{"compound": "anatase (titanium dioxide)", "system": "complex of a substitutional N impurity at the O site and a substitutional F impurity at the O site, Cs geometry, charge q = 0", "method": "HSE06 at r²SCAN's lattice", "mean distance from N to 3 Ti neighbours (for the defect's N) [Å]": 1.898, "mean distance from F to 2 Ti neighbours (for the defect's F) [Å]": 2.066}
{"compound": "one Hf atom on suspended single-layer 1H-MoTe2 with two vertically aligned Te vacancies, one per face", "method": "HSE06+rVV10 on r²SCAN+rVV10 geometries", "remark": "not checked against measurements; the saddle is unconfirmed; leaving the opening costs more; at its deepest site the atom has taken the place of one Mo, which it pushed off", "barrier to pass through the sheet from its deepest site [eV]": 1.60}
{"compound": "bare ZrN(100)", "system": "ordered monolayer of the phosphonic acid C6H7O3P (R-PO(OH)2 → RPO3H* + ½ H2, R = phenyl), 3.82 molecules per nm², 2 per cell", "method": "optB88-vdW on rev-vdW-DF2 geometries", "remark": "not checked against measurements", "reaction energy per molecule (from the uncoated surface and the gas, negative if favourable) [eV]": -4.53}
{"compound": "single B adatom on clean RuAl(110)", "method": "rev-vdW-DF2", "remark": "not checked against measurements", "adsorption energy from the free atom (negative if bound) [eV]": -6.379}
{"compound": "hexagonal lanthana", "system": "complex of a missing O atom and a substitutional Si impurity at the La site, charge +1, at a 4-fold site of O, C1 but nearly Cs symmetry, local vibrational mode: the 3rd highest of 3, mainly a stretch of O-Si", "method": "r2SCAN", "remark": "its lab check passed, but had no case like this", "isotope shift of the harmonic wavenumber (³⁰Si in place of ²⁸Si at the defect's Si) [cm-1]": -7.4, "isotope shift of the harmonic wavenumber (¹⁸O in place of ¹⁶O at an O 1.73 Å from the defect's Si) [cm-1]": -16.4}
{"compound": "zinc-blende indium phosphide", "space_group": "F-43m", "system": "In interstitial, net magnetization 1 μB (q = +2), 0 μB (q = +1)", "method": "r2SCAN", "remark": "this method missed its lab check", "transition level above valence band (+2/+1) [eV]": 0.61, "transition level below conduction band (+2/+1) [eV]": 0.42}
{"compound": "baddeleyite-type hafnia", "system": "complex of a substitutional Si impurity at the Hf site and a substitutional Ca impurity at the Hf site, charge -2, atom: Ca with 7 O at 2.18 to 2.42 Å, part of the defect", "method": "r²SCAN ΔSCF", "remark": "such values missed their lab check, which had only other elements", "core-level Ca 2p binding-energy shift (relative to Ca on Hf's site at charge -2) [eV]": 0.50, "initial-state part of the Ca 2p shift (relative to Ca on Hf's site at charge -2) [eV]": 0.50, "final-state (screening) part of the Ca 2p shift (relative to Ca on Hf's site at charge -2) [eV]": 0.00}
{"compound": "bixbyite In2O3", "space_group": "Ia-3", "system": "C on O's site next to Sn on In's site, charge 0, C1 symmetry, local vibrational mode: the only one", "method": "RPBE at r²SCAN's lattice", "remark": "its lab check passed, but had no case like this", "harmonic wavenumber [cm-1]": 736}
{"compound": "amorphous In-Ga-Zn oxide (In:Ga:Zn = 1:4:1)", "system": "O atom (neighbours Ga at 1.85 Å (which has 4 O), Zn at 1.97 Å (4 O), Ga at 2.09 Å (5 O), In at 2.21 Å (5 O)), defect-free, quenched sample 5, 1 eV broadening, energy scale calibrated to ZnO's measured peak", "method": "LAK with a full core hole on r²SCAN geometries", "remark": "such values missed their lab check; a learned potential made the glass", "onset of the O K-edge absorption (where the cross-section reaches 0.25 Mb) [eV]": 532.78, "centroid of the O K-edge absorption (over 528 to 548 eV) [eV]": 538.76, "peak energy of the O K-edge absorption (1st of 2 peaks) [eV]": 535.2, "peak energy of the O K-edge absorption (2nd of 2 peaks) [eV]": 539.8}
{"compound": "clean (111) surface of rhodium", "system": "N atom (in NH2; bonded to 2 H, and to 2 Rh of the surface) of the adsorbed product of the step NH3 → NH2* + H* (NH3 dissociates at a bond to H), at a coverage of 1.01/nm²", "method": "PBEsol ΔSCF on r²SCAN+rVV10 geometries", "remark": "not checked against measurements; the product may have lower forms", "core-level N 1s binding-energy shift (relative to N bonded to 3 H in gaseous NH3, after adding the adsorbate-free surface's work function) [eV]": -2.03}
{"compound": "the aqueous cleavage of the Si-O bond of Si(CH3)2-O in the ring Si(CH3)2O(SiH2O) (a cluster model of a low-k organosilicate) by HF2⁻", "system": "3 further explicit waters, etchant at 1 mol/L, associative path", "method": "LC-ωPBE-D3(BJ)/SMD//B3LYP-D4", "remark": "this method missed its lab check; the change with temperature is unreliable", "log10 of the Eyring rate per bond in s⁻¹ (80 °C, 1 mol/L of etchant)": 5.5}
{"compound": "initially bare m-WO3(001) after adsorption of 0.9 HCl/nm²", "system": "surface area of 1.08 nm² per cell", "method": "r²SCAN+rVV10", "number of broken back bonds in the cell": 0}
{"compound": "amorphous In-Ga mixed oxide with a molar In-to-Ga ratio of 3:1", "system": "O atom (bonded to 4 In at 2.15 to 2.21 Å), quenched sample no. 5, free of defects", "method": "LAK on r²SCAN geometries", "remark": "such values missed their lab check; a learned potential made the glass", "quadrupole coupling C_Q of ¹⁷O [MHz]": -1.66}
{"compound": "cubic boron nitride", "system": "He_i diffusion, path: the lowest for long-range travel, charge 0", "method": "r2SCAN", "remark": "not checked against measurements", "migration barrier at a hydrostatic volume change of -1.5% [eV]": 2.450, "migration barrier at a hydrostatic volume change of +1.5% [eV]": 2.336, "migration barrier at -2% biaxial strain in the (001) plane in the most favourable orientation [eV]": 2.495, "migration barrier at +2% biaxial strain in the (001) plane in the most favourable orientation [eV]": 2.257, "migration barrier at -1% strain under uniaxial stress along [110] in the most favourable orientation [eV]": 2.351, "migration barrier at +1% strain under uniaxial stress along [110] in the most favourable orientation [eV]": 2.291}
{"compound": "Si0.5Ge0.5(100)-(2×1), with one Cl on each dimer atom", "system": "etch step (*Ge)GeCl3 + *Si-Cl → *Ge-*Si + GeCl4(g), where the two that stay were already bonded before the step (GeCl4 leaving, with a neighbour's Cl; once the site has reacted with 2 HCl), at the Ge that starts bonded to Cl at 2.15, Cl at 2.15, Cl at 2.16 and Ge at 2.49 Å, whose 2.49 Å bond breaks, 1.22 nm² cell", "method": "rev-vdW-DF2//r²SCAN+rVV10", "remark": "not checked against measurements; includes the strain of a crowded layer; one random arrangement of the alloy", "reaction energy (to the separated products, at the best site found) [eV]": 1.51}
{"compound": "monoclinic ZrO2", "space_group": "P21/c", "system": "Ga on Zr's site, charge 0, spin 1/2, about C1 symmetry, nucleus: Zr with 7 O at 2.05 to 2.29 Å, 2.29 Å from the atom with the most spin", "method": "r²SCAN on HSE06 geometries", "remark": "a lower, rearranged state exists; the isotropic part lacks core polarization; in a test radical the isotropic part was over 25% off the all-electron value", "axial ⁹¹Zr hyperfine coupling b (A∥ = a + 2b) [MHz]": 0.59}